Computed values

Formula & Space group & Case & Theory & Remark & Result \\
\hline
KNaTa2O6 & P4/mmm & +2.4% biaxial strain in the (110) plane & SevenNet-0 (machine-learned potential) & - & strain energy per atom 15.82 meV per atom; mean in-plane normal stress in the tension-positive convention 7.999 GPa \\
HfTeF2 & P4/mmm & -2% biaxial strain in the (001) plane & PBEsol & - & strain energy per atom 15.70 meV per atom; mean in-plane normal stress in the tension-positive convention -5.393 GPa \\
TiWCo4 & F-43m & +2.25% biaxial strain in the (111) plane, other dimensions held & MACE-MPA-0 (machine-learned potential) & - & strain energy per atom 17.01 meV per atom; mean in-plane normal stress in the tension-positive convention 9.302 GPa \\
Hf4O15Pb5Zr & Cmm2 & +1% biaxial strain in the (001) plane & MACE-MPA-0 (machine-learned potential) & - & strain energy per atom 2.122 meV per atom; mean in-plane normal stress in the tension-positive convention 2.286 GPa \\
HfO6RuSr2 & P4/mcc & +1.2% biaxial strain in the (001) plane & MACE-MPA-0 (machine-learned potential) & - & strain energy per atom 2.993 meV per atom; mean in-plane normal stress in the tension-positive convention 2.968 GPa \\
Ga4SSe2Te & R3m & +4.5% biaxial strain in the (0001) plane & PET-OMAD-S+D3(BJ) (machine-learned potential) & - & strain energy per atom 29.37 meV per atom; mean in-plane normal stress in the tension-positive convention 4.164 GPa \\
Ca3SbN & Pm-3m & +1% uniaxial strain along [110] & PET-OMat-S (machine-learned potential) & - & strain energy per atom 0.806 meV per atom; σ_uniaxial (tensile > 0) 1.106 GPa \\
β-Ga2O3 & C2/m & -2% biaxial strain in the (100) plane & GFN1-xTB (tight binding) & - & strain energy per atom 4.506 meV per atom; mean in-plane normal stress in the tension-positive convention -3.291 GPa \\
S3SeW2 & P3m1 & -0.5% biaxial strain in the (0001) plane & GFN1-xTB (tight binding) & - & strain energy per atom 0.631 meV per atom; mean in-plane normal stress in the tension-positive convention -1.164 GPa \\
PtRh & P4/mmm & +0.8% biaxial strain in the (110) plane & CHGNet 0.3.0 (machine-learned potential) & - & strain energy per atom 0.853 meV per atom; mean in-plane normal stress in the tension-positive convention 1.177 GPa \\
CGe2SnZr2 & I-4m2 & -3% biaxial strain in the (001) plane & PBEsol & doubtful & strain energy per atom 8.109 meV per atom \\
Cd3S2Se & P2/m & -1.6% biaxial strain in the (001) plane & PET-MAD-S 1.6 (machine-learned potential) & - & strain energy per atom 4.365 meV per atom; mean in-plane normal stress in the tension-positive convention -2.111 GPa \\